According to r2SCAN, an O atom (bonded to 1 In and 3 Zn; 2.78 Å from the defect) at interstitial H (charge +1; as a hydroxyl; nearest metals Zn at 2.4 Å, Zn at 2.5 Å, In at 2.6 Å, In at 2.9 Å and Zn at 2.9 Å) in a-In-Zn-O (cation ratio In:Zn = 1:3) (remark: such values missed their lab check; a learned potential made the glass; includes a lasting rearrangement of the glass) has a ¹⁷O quadrupole coupling constant (C_Q) of 2.45 MHz and an asymmetry parameter of the nuclear quadrupole interaction of 0.29.

According to HSE06 on r2SCAN geometries, an O atom (bonded to 3 Ga; 2.60 Å from the defect) at interstitial H (charge -1; as H on metal; nearest metals Ga at 1.6 Å, Zn at 2.4 Å, Ga at 2.8 Å, Zn at 2.9 Å and Ga at 3.0 Å) in In-Ga-Zn oxide (amorphous, 1:4:1 metal atomic ratio) (remark: such values missed their lab check; a learned potential made the glass; usually not the lowest form at this charge) has a ¹⁷O quadrupole coupling constant (C_Q) of 4.75 MHz.

According to HSE06 on r2SCAN geometries, an O atom (bonded to 4 Zn; 2.60 Å from the defect) at an O vacancy holding one H (charge -1; as H on metal; the missing O was bonded to 1 Ga and 3 Zn; nearest metals Zn at 1.5 Å, Ga at 1.7 Å, Zn at 2.0 Å, Zn at 2.3 Å and Ga at 3.5 Å) in In-Ga-Zn oxide (amorphous, 1:3:6 metal atomic ratio) (remark: such values missed their lab check; a learned potential made the glass; metals trap two of the electrons, and in HSE06 such forms are almost never as stable as charge +1) has a ¹⁷O quadrupole coupling constant (C_Q) of -2.23 MHz.

At the LAK on r2SCAN geometries level, an O atom (bonded to 4 In at 2.20 to 2.25 Å) in amorphous In2O3 (defect-free, quenched sample 7) (remark: such values missed their lab check; a learned potential made the glass; the sign means little, as η is near 1) shows a ¹⁷O quadrupole coupling constant (C_Q) of 1.39 MHz.

According to LAK on r2SCAN geometries, an O atom (bonded to 1 Ga and 2 Zn; to 1 In and 2 Zn without the defect; 2.90 Å from the defect) at an O vacancy holding two H (charge 0; as two H on metals; the missing O was bonded to 1 In, 1 Ga and 1 Zn; nearest metals Ga at 1.7 Å, Zn at 2.0 Å, In at 2.6 Å, Zn at 3.0 Å and In at 3.6 Å) in amorphous InGaZnO4 with a low mass density of 5.24 g cm⁻³ (remark: such values missed their lab check; a learned potential made the glass; includes a lasting rearrangement of the glass) has a ¹⁷O quadrupole coupling constant (C_Q) of 3.63 MHz.

According to HSE06 on r2SCAN geometries, an O atom (of a hydroxyl; neighbours Zn at 2.04 Å (which has 4 O), Zn at 2.05 Å (4 O), Zn at 2.12 Å (4 O); H at 0.979 Å; 0.98 Å from the defect) at interstitial H (charge +1; as a hydroxyl; nearest metals Zn at 2.3 Å, Zn at 2.4 Å, Ga at 2.5 Å, Zn at 2.5 Å and Zn at 2.5 Å) in a-Ga-Zn-O (cation ratio Ga:Zn = 1:2) (remark: such values missed their lab check; a learned potential made the glass) has a ¹⁷O quadrupole coupling constant (C_Q) of -5.24 MHz and an asymmetry parameter of the nuclear quadrupole interaction of 0.59.

According to LAK on r2SCAN geometries, an O atom (bonded to 3 In at 2.09 to 2.14 Å) in amorphous In-Ga oxide (In:Ga = 3:1) (defect-free, quenched sample 6) (remark: such values missed their lab check; a learned potential made the glass) has a ¹⁷O quadrupole coupling constant (C_Q) of 4.86 MHz.

At the r2SCAN level, an O atom (bonded to 2 In and 1 Ga; to 1 In and 2 Ga without the defect; 1.54 Å from the defect) at an O vacancy holding two H (charge +2; as one H on metal and a hydroxyl; the missing O was bonded to 2 In and 1 Ga; nearest metals Ga at 1.9 Å, In at 2.3 Å, In at 2.4 Å, In at 3.4 Å and Ga at 3.5 Å) in a-In-Ga-O (cation ratio In:Ga = 1:2) (remark: such values missed their lab check; a learned potential made the glass; includes a lasting rearrangement of the glass) shows a ¹⁷O quadrupole coupling constant (C_Q) of 4.97 MHz and an asymmetry parameter of the nuclear quadrupole interaction of 0.12.

According to r2SCAN with semicore states, an O atom (bonded to 2 In and 1 Zn at 1.92 to 2.14 Å) in a-In-Zn-O (cation ratio In:Zn = 1:5) (defect-free, quenched sample 6) (remark: such values missed their lab check; a learned potential made the glass; the sign means little, as η is near 1) has a ¹⁷O quadrupole coupling constant (C_Q) of 3.42 MHz.

At the r2SCAN with semicore states level, an O atom (bonded to 1 Ga and 3 Zn at 1.84 to 2.09 Å) in amorphous Ga-Zn oxide (Ga:Zn = 1:5) (defect-free, quenched sample 6) (remark: such values missed their lab check; a learned potential made the glass; the sign means little, as η is near 1) shows a ¹⁷O quadrupole coupling constant (C_Q) of 3.12 MHz.

According to HSE06 on r2SCAN geometries, an O atom (of a hydroxyl; neighbours Ga at 1.87 Å (which has 4 O), Zn at 2.01 Å (4 O), Zn at 2.19 Å (5 O); H at 1.027 Å; 1.03 Å from the defect) at interstitial H (charge -1; as a hydroxyl; nearest metals Ga at 2.4 Å, Zn at 2.5 Å, Zn at 2.5 Å, Ga at 2.6 Å and Ga at 2.7 Å) in a-Ga-Zn-O (cation ratio Ga:Zn = 5:1) (remark: such values missed their lab check; a learned potential made the glass; metals trap two of the electrons; includes a lasting rearrangement of the glass) has a ¹⁷O quadrupole coupling constant (C_Q) of -3.35 MHz and an asymmetry parameter of the nuclear quadrupole interaction of 0.49.

According to r2SCAN, an O atom (bonded to 2 Ga and 1 Zn; 2.87 Å from the defect) at an O vacancy holding one H (charge -1; as H on metal; the missing O was bonded to 3 Ga; nearest metals Ga at 1.5 Å, Ga at 2.0 Å, Zn at 2.7 Å, Ga at 2.8 Å and Zn at 3.4 Å) in amorphous Ga-Zn oxide (Ga:Zn = 2:1) (remark: such values missed their lab check; a learned potential made the glass; metals trap two of the electrons) has a ¹⁷O quadrupole coupling constant (C_Q) of 5.19 MHz and an asymmetry parameter of the nuclear quadrupole interaction of 0.05.

At the HSE06 on r2SCAN geometries level, an O atom (bonded to 2 Ga and 2 Zn; to 2 Ga and 1 Zn without the defect; 3.16 Å from the defect) at an O vacancy holding one H (charge +1; as H on metal; the missing O was bonded to 2 In, 1 Ga and 1 Zn; nearest metals In at 2.0 Å, Zn at 2.1 Å, In at 2.4 Å, Ga at 3.0 Å and Ga at 3.3 Å) in In-Ga-Zn oxide (amorphous, 1:3:2 metal atomic ratio) (remark: such values missed their lab check; a learned potential made the glass; the sign means little, as η is near 1) shows a ¹⁷O quadrupole coupling constant (C_Q) of -1.78 MHz.

According to HSE06 on r2SCAN geometries, an O atom (bonded to 3 In and 1 Ga; 3.38 Å from the defect) at an O vacancy holding one H (charge +1; as H on metal; the missing O was bonded to 1 Ga and 3 Zn; nearest metals Zn at 1.8 Å, Zn at 2.0 Å, Zn at 2.3 Å, Ga at 2.9 Å and Zn at 3.4 Å) in In-Ga-Zn oxide (amorphous, 2:1:3 metal atomic ratio) (remark: such values missed their lab check; a learned potential made the glass) has a ¹⁷O quadrupole coupling constant (C_Q) of -2.52 MHz.

According to HSE06 on r2SCAN geometries, an O atom (bonded to 2 Ga and 1 Zn; 2.86 Å from the defect) at interstitial H (charge +1; as a hydroxyl; nearest metals Ga at 2.4 Å, Zn at 2.4 Å, Ga at 3.0 Å, Zn at 3.1 Å and Zn at 3.5 Å) in a-Ga-Zn-O (cation ratio Ga:Zn = 1:1) (remark: such values missed their lab check; a learned potential made the glass) has a ¹⁷O quadrupole coupling constant (C_Q) of -4.20 MHz.

According to r2SCAN with semicore states, an O atom (bonded to 3 Ga at 1.83 to 2.03 Å) in In-Ga-Zn oxide (amorphous, 1:2:1 metal atomic ratio) (defect-free, quenched sample 8) (remark: such values missed their lab check; a learned potential made the glass) has a ¹⁷O quadrupole coupling constant (C_Q) of 5.89 MHz.

At the HSE06 on r2SCAN geometries level, an O atom (bonded to 4 In; 3.31 Å from the defect) at an O vacancy holding one H (charge +1; as H on metal; the missing O was bonded to 4 In; nearest metals In at 2.1 Å, In at 2.2 Å, In at 2.6 Å, In at 2.6 Å and In at 3.7 Å) in In-Ga-Zn oxide (amorphous, 3:1:1 metal atomic ratio) (remark: such values missed their lab check; a learned potential made the glass) shows a ¹⁷O quadrupole coupling constant (C_Q) of -4.86 MHz.

At the LAK on r2SCAN geometries level, an O atom (neighbours In at 2.06 Å (which has 6 O), In at 2.08 Å (5 O), In at 2.14 Å (6 O); 3.62 Å from the defect) at an O vacancy (charge 0; the missing O was bonded to 4 Zn; nearest metals Zn at 1.5 Å, Zn at 1.6 Å, Zn at 1.7 Å, Zn at 2.9 Å and Zn at 3.2 Å) in In-Ga-Zn oxide (amorphous, 5:1:6 metal atomic ratio) (remark: such values missed their lab check; a learned potential made the glass) shows a ¹⁷O quadrupole coupling constant (C_Q) of 3.76 MHz and an asymmetry parameter of the nuclear quadrupole interaction of 0.53.

At the HSE06 on r2SCAN geometries level, an O atom (bonded to 3 In and 1 Zn; 2.73 Å from the defect) at an O vacancy holding one H (charge +1; as H on metal; the missing O was bonded to 2 In and 1 Zn; nearest metals In at 2.0 Å, Zn at 2.1 Å, In at 2.1 Å, Zn at 2.9 Å and Ga at 3.6 Å) in In-Ga-Zn oxide (amorphous, 2:1:2 metal atomic ratio) (remark: such values missed their lab check; a learned potential made the glass) shows a ¹⁷O quadrupole coupling constant (C_Q) of -1.85 MHz.

At the LAK on r2SCAN geometries level, an O atom (bonded to 2 In and 1 Ga at 1.88 to 2.25 Å) in In-Ga-Zn oxide (amorphous, 2:1:1 metal atomic ratio) (defect-free, quenched sample 8) (remark: such values missed their lab check; a learned potential made the glass) shows a ¹⁷O quadrupole coupling constant (C_Q) of 3.06 MHz.

At the LAK on r2SCAN geometries level, an O atom (bonded to 1 In and 3 Zn at 1.98 to 2.05 Å) in a-In-Zn-O (cation ratio In:Zn = 1:2) (defect-free, quenched sample 6) (remark: such values missed their lab check; a learned potential made the glass) shows a ¹⁷O quadrupole coupling constant (C_Q) of -1.85 MHz.

According to r2SCAN with semicore states, an O atom (bonded to 3 In and 1 Zn at 2.08 to 2.24 Å) in a-In-Zn-O (cation ratio In:Zn = 2:1) (defect-free, quenched sample 4) (remark: such values missed their lab check; a learned potential made the glass) has a ¹⁷O quadrupole coupling constant (C_Q) of -3.26 MHz.

At the LAK on r2SCAN geometries level, an O atom (bonded to 1 In and 3 Ga; 2.94 Å from the defect) at an O vacancy holding two H (charge +2; as one H on metal and a hydroxyl; the missing O was bonded to 3 Ga; nearest metals Ga at 1.9 Å, Ga at 2.2 Å, Ga at 2.3 Å, In at 3.5 Å and Ga at 3.7 Å) in a-In-Ga-O (cation ratio In:Ga = 1:5) (remark: such values missed their lab check; a learned potential made the glass) shows a ¹⁷O quadrupole coupling constant (C_Q) of 2.49 MHz.

At the LAK on r2SCAN geometries level, an O atom (bonded to 4 In; 3.14 Å from the defect) at interstitial H (charge +1; as a hydroxyl; nearest metals Zn at 2.4 Å, In at 2.6 Å, Zn at 2.7 Å, In at 2.7 Å and In at 2.8 Å) in a-In-Zn-O (cation ratio In:Zn = 5:1) (remark: such values missed their lab check; a learned potential made the glass) shows a ¹⁷O quadrupole coupling constant (C_Q) of 3.18 MHz.

At the HSE06 on r2SCAN geometries level, an O atom (neighbours Ga at 1.94 Å (which has 4 O), Ga at 1.97 Å (4 O), Zn at 2.05 Å (4 O), In at 2.28 Å (6 O); 3.81 Å from the defect) at an O vacancy with one H 3.6 Å away (charge -1; as H on metal; the missing O was bonded to 2 In and 2 Zn; the metals nearest to the vacant site are In at 1.8 Å, In at 2.1 Å, Zn at 2.3 Å, Zn at 2.4 Å and In at 3.5 Å) in In-Ga-Zn oxide (amorphous, 1:1:4 metal atomic ratio) (remark: such values missed their lab check; a learned potential made the glass; it may ionize in a larger cell; metals trap two of the electrons, and in HSE06 such forms are almost never as stable as charge +1) shows a ¹⁷O quadrupole coupling constant (C_Q) of -2.93 MHz and an asymmetry parameter of the nuclear quadrupole interaction of 0.37.

According to HSE06 on r2SCAN geometries, an O atom (bonded to 2 In and 2 Zn; 2.77 Å from the defect) at an O vacancy (charge +2; the missing O was bonded to 2 In, 1 Ga and 1 Zn; nearest metals In at 2.3 Å, Zn at 2.5 Å, Ga at 2.8 Å, In at 2.8 Å and Ga at 3.0 Å) in In-Ga-Zn oxide (amorphous, 1:1:2 metal atomic ratio) (remark: such values missed their lab check; a learned potential made the glass) has a ¹⁷O quadrupole coupling constant (C_Q) of 1.86 MHz.

According to r2SCAN, an O atom (bonded to 1 In and 2 Ga; 2.72 Å from the defect) at interstitial H (charge -1; as H on metal; nearest metals In at 1.7 Å, In at 3.0 Å, Ga at 3.1 Å, Ga at 3.3 Å and Ga at 3.6 Å) in In-Ga-Zn oxide (amorphous, 2:3:1 metal atomic ratio) (remark: such values missed their lab check; a learned potential made the glass; usually not the lowest form at this charge) has a ¹⁷O quadrupole coupling constant (C_Q) of 5.60 MHz and an asymmetry parameter of the nuclear quadrupole interaction of 0.27.

At the r2SCAN level, an O atom (bonded to 1 In, 2 Ga and 1 Zn; 3.46 Å from the defect) at an O vacancy (charge 0; the missing O was bonded to 1 In and 2 Ga; nearest metals In at 1.7 Å, Ga at 1.8 Å, Ga at 2.6 Å, Ga at 3.1 Å and In at 3.8 Å) in amorphous In-Ga-Zn oxide (In:Ga:Zn = 3:2:1) (remark: such values missed their lab check; a learned potential made the glass) shows a ¹⁷O quadrupole coupling constant (C_Q) of -2.14 MHz and an asymmetry parameter of the nuclear quadrupole interaction of 0.79.

At the LAK on r2SCAN geometries level, an O atom (bonded to 4 In at 2.10 to 2.48 Å) in amorphous In-Ga oxide (In:Ga = 2:1) (defect-free, quenched sample 5) (remark: such values missed their lab check; a learned potential made the glass) shows a ¹⁷O quadrupole coupling constant (C_Q) of 2.34 MHz.

According to HSE06 on r2SCAN geometries, an O atom (bonded to 3 Ga; 2.86 Å from the defect) at an O vacancy (charge 0; the missing O was bonded to 2 Ga; nearest metals Ga at 1.4 Å, Ga at 1.6 Å, Ga at 2.7 Å, Ga at 3.6 Å and Ga at 3.6 Å) in amorphous Ga2O3 (remark: such values missed their lab check; a learned potential made the glass) has a ¹⁷O quadrupole coupling constant (C_Q) of 6.70 MHz.

At the LAK on r2SCAN geometries level, an O atom (neighbours Ga at 1.85 Å (which has 3 O), Ga at 1.85 Å (4 O), In at 2.24 Å (6 O); 2.82 Å from the defect) at interstitial H (charge -1; as H on metal; nearest metals Ga at 1.6 Å, In at 2.0 Å, In at 3.1 Å, In at 3.3 Å and In at 3.4 Å) in In-Ga-Zn oxide (amorphous, 4:1:1 metal atomic ratio) (remark: such values missed their lab check; a learned potential made the glass; usually not the lowest form at this charge; includes a lasting rearrangement of the glass) shows a ¹⁷O quadrupole coupling constant (C_Q) of 6.11 MHz and an asymmetry parameter of the nuclear quadrupole interaction of 0.64.